Computed values

Crystal & System & Functional & Remark & W-Cl distance in the transition state (breaking bond) [Å] & Cl-H distance in the transition state (forming bond) [Å] & Magnitude of the transition state's imaginary frequency (rigid slab) [cm-1] & Net Bader charge on the adsorbate in the transition state [e] & Zero-point correction to the forward barrier [eV] \\
\hline
WO$_2$Cl$_2$* + H* → WO$_2$Cl* + HCl* on Si-terminated tetragonal WSi$_2$(112) at a precoverage of 7.2 H/nm² & surface cell area 1.24 nm² & rev-vdW-DF2 & the layer rearranges into a higher form than its reference, and a lower one may exist & 3.29 & 1.73 & 866 & -2.09 & -0.13 \\